Computed values

Q: What does r2SCAN+rVV10//rev-vdW-DF2 give for Cu(iPr-amd) adsorbed on Al/Cu-terminated η2-CuAl(001) (axes b < c < a) (iPr-amd: N,N'-diisopropylacetamidinate) (remark: the same calculation in rev-vdW-DF2 missed its lab check)?
A: The Ead (negative = bound) is -4.74 eV and the formation energy ΔEf with respect to solid copper and gaseous CH4, NH3 and H2 is 6.15 eV.

Q: What does RPBE-D3//r2SCAN+rVV10 give for atomic N adsorbed on bare zinc-blende ZnS(110) (adsorbate surface density 0.82 × 10¹⁸ m⁻²) (remark: the same calculation in r2SCAN+rVV10 missed its lab check; a bond of the surface opens)?
A: The energy of adsorption, negative when adsorption is favorable is -2.25 eV and the ΔE_ads relative to ½ N2(g) is 2.81 eV.

Q: What does rev-vdW-DF2//r2SCAN+rVV10 give for CoCp2 adsorbed on bare monoclinic HfO2(001) (undissociated, 0.95 molecules/nm²) (remark: not checked against measurements; partly dissociated, with a bond stretched by over 18%; the surface is metastable, as it has a lower form; a bond of the surface opens)?
A: The energy of adsorption, negative when adsorption is favorable is -0.62 eV.

Q: What does r2SCAN+rVV10 give for BCl3 adsorbed on H-terminated Ge(111), with one H on each top Ge atom (undissociated, 0.80 molecules/nm²) (remark: not checked against measurements)?
A: The energy of adsorption, negative when adsorption is favorable is -0.25 eV.

Task: estimate the rev-vdW-DF2 result for Cl adatom on the Ni-terminated (100) facet of δ-Ni2Si, with lattice parameters b < a < c and 11.5 H atoms per nm² preadsorbed (surface cell area 1.05 nm²) (remark: this method missed its lab check on clean surfaces; the layer rearranges into a higher form than its reference, and a lower one may exist).
Answer: Ead (negative = bound) -3.04 eV and change in adsorption energy relative to the clean surface (positive = weaker binding) 0.52 eV

Q: What does rev-vdW-DF2 give for (CH3)3CNH2 adsorbate on Ru(0001) predosed with 1.3 dmbd per square nanometre (1.59 nm² cell, dmbd: 2,3-dimethylbutadiene) (remark: this method missed its lab check on clean surfaces)?
A: The Ead (negative = bound) is -1.23 eV.

Q: What does RPBE//rev-vdW-DF2 give for cyclo-C(CO)CHCHCHCH adsorbed on Rh(100) (remark: the same calculation in rev-vdW-DF2 missed its lab check)?
A: The Ead (negative = bound) is -2.25 eV and the formation energy (gas-phase references: H2O, CH4, H2) is 7.53 eV.

Task: estimate the rev-vdW-DF2 result for ZrCp(NMe2)3 adsorbed on the bare Cu(100) surface (undissociated, 0.99 molecules/nm²) (remark: the same calculation in r2SCAN+rVV10 missed its lab check).
Answer: energy of adsorption, negative when adsorption is favorable -1.29 eV